{"formula": "the gas-phase reaction HfCl4(NH2Me) → HfCl4 + MeNH2", "xc": "a collision-limit estimate on ωB97M-V//PBE0-D3(BJ)", "remark": "not checked against measurements", "log10 of the upper-bound first-order rate constant (s⁻¹) in the high-pressure limit at 200 °C": 5.7, "log10 of the upper-bound first-order rate constant (s⁻¹) in the high-pressure limit at 300 °C": 7.8, "log10 of the upper-bound first-order rate constant (s⁻¹) in the high-pressure limit at 400 °C": 9.3}
{"formula": "gas-phase reaction Nb(NtBu)(OEt)3 → Nb(NtBu)(OEt)2 + OEt", "xc": "a collision-limit estimate on PBE0-D3(BJ)", "remark": "not checked against measurements", "log10 of the upper-bound first-order rate constant (s⁻¹) in the high-pressure limit at 200 °C": -26.4, "log10 of the upper-bound first-order rate constant (s⁻¹) in the high-pressure limit at 300 °C": -18.2, "log10 of the upper-bound first-order rate constant (s⁻¹) in the high-pressure limit at 400 °C": -12.3}
{"formula": "gas-phase reaction Si(NMe2)(OiPr)3 → Si(OiPr)3 + NMe2", "xc": "a collision-limit estimate on r2SCAN-D4//PBE0-D3(BJ)", "remark": "not checked against measurements", "log10 of the upper-bound first-order rate constant (s⁻¹) in the high-pressure limit at 200 °C": -22.8, "log10 of the upper-bound first-order rate constant (s⁻¹) in the high-pressure limit at 300 °C": -15.2, "log10 of the upper-bound first-order rate constant (s⁻¹) in the high-pressure limit at 400 °C": -9.9}
{"formula": "gas-phase reaction BCl(OiPr)2 → BCl(OiPr) + OiPr", "xc": "a collision-limit estimate on CCSD(T)//PBE0-D3(BJ)", "remark": "not checked against measurements", "log10 of the upper-bound first-order rate constant (s⁻¹) in the high-pressure limit at 200 °C": -42.4, "log10 of the upper-bound first-order rate constant (s⁻¹) in the high-pressure limit at 300 °C": -31.4, "log10 of the upper-bound first-order rate constant (s⁻¹) in the high-pressure limit at 400 °C": -23.7}
{"formula": "gas-phase reaction GaH2(NH2) → GaH2 + NH2", "xc": "a collision-limit estimate on CCSD(T)//PBE0-D3(BJ)", "remark": "not checked against measurements", "log10 of the upper-bound first-order rate constant (s⁻¹) in the high-pressure limit at 200 °C": -25.7, "log10 of the upper-bound first-order rate constant (s⁻¹) in the high-pressure limit at 300 °C": -18.1, "log10 of the upper-bound first-order rate constant (s⁻¹) in the high-pressure limit at 400 °C": -12.8}
{"formula": "gas-phase reaction Al(thd)3 → Al(thd)2 + thd", "case": "thd: 2,2,6,6-tetramethyl-3,5-heptanedionato", "xc": "a collision-limit estimate on PBE0-D3(BJ)", "remark": "not checked against measurements", "log10 of the upper-bound first-order rate constant (s⁻¹) in the high-pressure limit at 200 °C": -26.6, "log10 of the upper-bound first-order rate constant (s⁻¹) in the high-pressure limit at 300 °C": -18.0, "log10 of the upper-bound first-order rate constant (s⁻¹) in the high-pressure limit at 400 °C": -12.0}
{"formula": "the gas-phase reaction SiH2(py) → SiH2 + pyridine", "case": "py: pyridine", "xc": "a collision-limit estimate on CCSD(T)//PBE0-D3(BJ)", "remark": "not checked against measurements", "log10 of the upper-bound first-order rate constant (s⁻¹) in the high-pressure limit at 200 °C": 3.8, "log10 of the upper-bound first-order rate constant (s⁻¹) in the high-pressure limit at 300 °C": 6.2, "log10 of the upper-bound first-order rate constant (s⁻¹) in the high-pressure limit at 400 °C": 7.9}
{"formula": "gas-phase reaction [In(OH)3]2 → 2 In(OH)3", "xc": "a collision-limit estimate on ωB97M-V//PBE0-D3(BJ)", "remark": "not checked against measurements", "log10 of the upper-bound first-order rate constant (s⁻¹) in the high-pressure limit at 200 °C": -4.9, "log10 of the upper-bound first-order rate constant (s⁻¹) in the high-pressure limit at 300 °C": -0.9, "log10 of the upper-bound first-order rate constant (s⁻¹) in the high-pressure limit at 400 °C": 1.9}
{"formula": "gas-phase reaction MoCl6 → MoCl5 + Cl", "xc": "a collision-limit estimate on PBE0-D3(BJ)", "remark": "not checked against measurements", "log10 of the upper-bound first-order rate constant (s⁻¹) in the high-pressure limit at 200 °C": 3.8, "log10 of the upper-bound first-order rate constant (s⁻¹) in the high-pressure limit at 300 °C": 6.3, "log10 of the upper-bound first-order rate constant (s⁻¹) in the high-pressure limit at 400 °C": 8.0}
{"formula": "gas-phase reaction GaCl3(PH3) → GaCl3 + PH3", "xc": "a collision-limit estimate on r2SCAN-D4//PBE0-D3(BJ)", "remark": "not checked against measurements", "log10 of the upper-bound first-order rate constant (s⁻¹) in the high-pressure limit at 200 °C": 9.4, "log10 of the upper-bound first-order rate constant (s⁻¹) in the high-pressure limit at 300 °C": 10.7, "log10 of the upper-bound first-order rate constant (s⁻¹) in the high-pressure limit at 400 °C": 11.6}
{"formula": "gas-phase reaction WF6(NH2Me) → WF6 + MeNH2", "xc": "a collision-limit estimate on ωB97M(2)//PBE0-D3(BJ)", "remark": "not checked against measurements; at the collision or kT/h limit", "log10 of the upper-bound first-order rate constant (s⁻¹) in the high-pressure limit at 400 °C": 13.1}
{"formula": "the gas-phase reaction TiCp(OMe)3 → Ti(OMe)3 + Cp", "xc": "a collision-limit estimate on r2SCAN-D4//PBE0-D3(BJ)", "remark": "not checked against measurements", "log10 of the upper-bound first-order rate constant (s⁻¹) in the high-pressure limit at 200 °C": -11.1, "log10 of the upper-bound first-order rate constant (s⁻¹) in the high-pressure limit at 300 °C": -5.3, "log10 of the upper-bound first-order rate constant (s⁻¹) in the high-pressure limit at 400 °C": -1.2}
{"formula": "gas-phase reaction [Sc(tBu)3]2 → 2 Sc(tBu)3", "xc": "a collision-limit estimate on r2SCAN-D4//PBE0-D3(BJ)", "remark": "not checked against measurements; the functionals disagree widely; a species has a lower, rearranged form; at the collision or kT/h limit", "log10 of the upper-bound first-order rate constant (s⁻¹) in the high-pressure limit at 300 °C": 13.1, "log10 of the upper-bound first-order rate constant (s⁻¹) in the high-pressure limit at 400 °C": 13.1}
{"formula": "gas-phase reaction CdCl2 → CdCl + Cl", "xc": "a collision-limit estimate on PBE0-D3(BJ)", "remark": "not checked against measurements", "log10 of the upper-bound first-order rate constant (s⁻¹) in the high-pressure limit at 200 °C": -24.4, "log10 of the upper-bound first-order rate constant (s⁻¹) in the high-pressure limit at 300 °C": -17.2, "log10 of the upper-bound first-order rate constant (s⁻¹) in the high-pressure limit at 400 °C": -12.1}
{"formula": "gas-phase reaction Zn(nBu)Cl → ZnCl + nBu", "xc": "a collision-limit estimate on CCSD(T)//PBE0-D3(BJ)", "remark": "not checked against measurements", "log10 of the upper-bound first-order rate constant (s⁻¹) in the high-pressure limit at 200 °C": -15.8, "log10 of the upper-bound first-order rate constant (s⁻¹) in the high-pressure limit at 300 °C": -9.7, "log10 of the upper-bound first-order rate constant (s⁻¹) in the high-pressure limit at 400 °C": -5.5}
{"formula": "gas-phase reaction [BaEt2]2 → 2 BaEt2", "xc": "a collision-limit estimate on CCSD(T)//PBE0-D3(BJ)", "remark": "not checked against measurements", "log10 of the upper-bound first-order rate constant (s⁻¹) in the high-pressure limit at 200 °C": -3.5, "log10 of the upper-bound first-order rate constant (s⁻¹) in the high-pressure limit at 300 °C": 0.5, "log10 of the upper-bound first-order rate constant (s⁻¹) in the high-pressure limit at 400 °C": 3.3}